crystal; space group; case; theory; remark; result; experiment
Ti3TaC2N2; R-3m; (11-20) surface, 6.1 Å film; PBEsol; -; work function φ 3.9 eV; -
Ru2WTa3(101) surface; P4/mmm; 6.0 Å thick; PBEsol+DMFT; -; theoretical band gap 0.0 eV; -
ZnTiMg(001) surface; P4/nmm; 10.3 Å thick; HSE06; doubtful: it includes the strain energy of another functional's geometry; surface energy per unit area 0.6 J/m²; -
NiAlS2; I-42d; -; HSE06; -; "density of states within about 0.4 eV of the Fermi energy 0.001 states/eV per atom; largest local magnetic moment (spin contribution) 0.946 Bohr magnetons"; -
ScAl4N5; Cm; neutral Al vacancy (site 1 of 4), 50-atom cell; r2SCAN; -; "net magnetic moment of the simulation cell (spin only) 3 Bohr magnetons; largest local magnetic moment (spin contribution) 0.623 Bohr magnetons"; -
HfO2; C2/m; (110) surface, 8.9 Å film; PBEsol; -; EA 2.6 eV; HfO2 (phase not stated): electron affinity = 2.7 eV
Ag4TeO5(001) surface; I4/m; 7.8 Å thick; HSE06; doubtful: it includes the strain energy of another functional's geometry; surface energy per unit area 0.5 J/m²; -
Pt6TiMg; P4/mmm; neutral vacancy on the Mg sublattice (V_Mg), 32-atom supercell, elemental reference states; SevenNet-l3i5 (machine-learned potential); -; defect formation enthalpy ΔHf 2.9 eV; -